Calculated properties

amorphous Si0.7Ba0.25Al0.05OxNy (N/(N+O) = 0.65) by r2SCAN (remark: a learned potential made the glass) → static dielectric constant 10.7
amorphous Sn68Ga14Al9In9 oxide by r2SCAN (remark: a learned potential made the glass) → static dielectric constant 13.8
amorphous La0.56Sr0.44O1.28 by r2SCAN with HSE06's shift (remark: a learned potential made the glass) → computed Tauc gap energy ET 4.41 eV, index of refraction at 633 nm 1.965
amorphous Hf0.38Ba0.37Zr0.25O1.63 by r2SCAN with HSE06's shift (remark: a learned potential made the glass) → computed Tauc gap energy ET 5.28 eV, index of refraction at 633 nm 1.963
amorphous Si0.36H0.35C0.29 (2.078 g/cc) by r2SCAN with HSE06's shift (remark: a learned potential made the glass; this method failed a lab check: refractive index) → index of refraction at 633 nm 2.271
amorphous As13Ge22Se59Te6 by r2SCAN with HSE06's shift (remark: a learned potential made the glass; this method failed a lab check: Tauc gap, between like materials) → computed Tauc gap energy ET 1.47 eV
amorphous Hf0.55Nb0.3Ta0.15O2.225 by r2SCAN with HSE06's shift (remark: a learned potential made the glass) → computed Tauc gap energy ET 4.53 eV, index of refraction at 633 nm 2.102
amorphous Ge45As17Se38 by r2SCAN+rVV10 (remark: a learned potential made the glass) → mass density 4.803 g/cm^3, Young's modulus (Y) 36.2 GPa, mean coordination number ⟨r⟩ 3.09, mean nearest-neighbour bond distance 2.463 Å, formation energy E_f -0.0614 eV atom⁻¹